According to r²SCAN+D3(BJ)-ATM, V substituting for Nb in NbWMoS6 (P3m1) (1 in 4) has an electronic DOS in a window of about ±0.4 eV centered on the Fermi energy of 0.152 states/eV per atom, a spin polarisation in the vicinity of the Fermi level of -6.52 %, a net magnetic moment of the simulation cell (spin only) of 2.187 μB and a maximum local spin moment of 1.295 μB.

According to HISS, a neutral P vacancy (5-fold site) in Y2Ni4CuP3 (P-4m2) (40-atom cell) has an electronic DOS in a window of about ±0.4 eV centered on the Fermi energy of 0.284 states/eV per atom.

According to vdW-DF-cx, Ru<sub>3</sub>IrCu<sub>2</sub>Al<sub>6</sub> (No. 123) has an electronic DOS in a window of about ±0.4 eV centered on the Fermi energy of 0.478 states/eV per atom.

At the LDA level, Al<sub>4</sub>Zr<sub>2</sub>C<sub>5</sub> (No. 166) shows an electronic DOS in a window of about ±0.4 eV centered on the Fermi energy of 0.168 states/eV per atom.

According to MS-PBEl, neutral interstitial B in Zr<sub>3</sub>TiMoC<sub>5</sub> (No. 8) (30-atom simulation cell) has an electronic DOS in a window of about ±0.4 eV centered on the Fermi energy of 0.244 states/eV per atom.

According to r²SCAN, neutral antisite Ta on the In sublattice (next to 6 In and 6 Ta) in TaNbInC (No. 187) (32-atom simulation cell) has an electronic DOS in a window of about ±0.4 eV centered on the Fermi energy of 0.372 states/eV per atom.

According to HSE03, a neutral Sc vacancy defect (next to 6 Hf and 6 Sc) in Sc<sub>7</sub>Hf<sub>2</sub> (No. 162) (27-atom simulation cell) has an electronic DOS in a window of about ±0.4 eV centered on the Fermi energy of 1.311 states/eV per atom.

At the HSE06 level, CrCo<sub>2</sub>In (No. 225) shows an electronic DOS in a window of about ±0.4 eV centered on the Fermi energy of 0.462 states/eV per atom, a spin polarisation in the vicinity of the Fermi level of 3.64 % and a maximum local spin moment of 3.203 μB.

At the PBEsol level, neutral antisite Ge on the N sublattice in Sc<sub>2</sub>GeN (No. 166) (28-atom simulation cell) shows an electronic DOS in a window of about ±0.4 eV centered on the Fermi energy of 0.295 states/eV per atom.

At the LDA level, Pb replacing Sb in Zr<sub>6</sub>VSb<sub>2</sub> (No. 157) (sublattice concentration 1/6) shows an electronic DOS in a window of about ±0.4 eV centered on the Fermi energy of 0.915 states/eV per atom.

According to PBEsol, a neutral Ti vacancy defect (site 4 of 4) in HfTi<sub>4</sub>C<sub>2</sub>N<sub>3</sub> (No. 160) (40-atom simulation cell) has an electronic DOS in a window of about ±0.4 eV centered on the Fermi energy of 0.288 states/eV per atom.

At the vdW-DF-cx level, YPd5Ga (P4/mmm) shows an electronic DOS in a window of about ±0.4 eV centered on the Fermi energy of 0.390 states/eV per atom.

At the WC level, Y replacing Ca in Sr<sub>2</sub>CaCu<sub>2</sub> (No. 127) (sublattice concentration 1/6) shows an electronic DOS in a window of about ±0.4 eV centered on the Fermi energy of 0.667 states/eV per atom.

At the PBEsol level, Sb replacing W in orthorhombic WP<sub>2</sub> (sublattice concentration 1/12) shows an electronic DOS in a window of about ±0.4 eV centered on the Fermi energy of 0.250 states/eV per atom.

At the PBEsol level, Sb replacing Ga in Heusler Co<sub>2</sub>MnGa (sublattice concentration 1/8) shows an electronic DOS in a window of about ±0.4 eV centered on the Fermi energy of 0.615 states/eV per atom, a spin polarisation in the vicinity of the Fermi level of 59.52 %, a net magnetic moment of the simulation cell (spin only) of 34.4 μB and a maximum local spin moment of 2.757 μB.

According to r²SCAN+D3(BJ), HfVS<sub>4</sub> (No. 164) has an electronic DOS in a window of about ±0.4 eV centered on the Fermi energy of 0.394 states/eV per atom, a spin polarisation in the vicinity of the Fermi level of 88.49 % and a maximum local spin moment of 1.358 μB.

According to vdW-DF2, Ga substituting for Co in CoSn2 (I4/mcm) (1 in 8) has an electronic DOS in a window of about ±0.4 eV centered on the Fermi energy of 0.577 states/eV per atom.

According to r²SCAN+SOC, HfTi<sub>2</sub>Si<sub>2</sub> (No. 127) has an electronic DOS in a window of about ±0.4 eV centered on the Fermi energy of 0.668 states/eV per atom.

According to PBEsol, MgAg<sub>2</sub>Al<sub>2</sub> (No. 2) has an electronic DOS in a window of about ±0.4 eV centered on the Fermi energy of 0.279 states/eV per atom.

According to LDA, a neutral Ir vacancy defect (site 2 of 3) in TaIr<sub>5</sub> (No. 65) (36-atom simulation cell) has an electronic DOS in a window of about ±0.4 eV centered on the Fermi energy of 0.740 states/eV per atom.

According to LDA, HfFeCo<sub>4</sub> (No. 216) has an electronic DOS in a window of about ±0.4 eV centered on the Fermi energy of 1.362 states/eV per atom, a spin polarisation in the vicinity of the Fermi level of -57.53 % and a maximum local spin moment of 2.675 μB.

At the HSE06 level, Sn<sub>3</sub>Ge<sub>7</sub> (No. 44) shows an electronic DOS in a window of about ±0.4 eV centered on the Fermi energy of 0.040 states/eV per atom.

At the HSE06 level, La replacing Y in YSc<sub>2</sub>Pd<sub>4</sub>Zn (No. 166) (sublattice concentration 1/4) shows an electronic DOS in a window of about ±0.4 eV centered on the Fermi energy of 0.504 states/eV per atom.

According to PBEsol, Au replacing Zn in La<sub>4</sub>Ag<sub>3</sub>Zn (No. 123) (sublattice concentration 1/4) has an electronic DOS in a window of about ±0.4 eV centered on the Fermi energy of 1.047 states/eV per atom.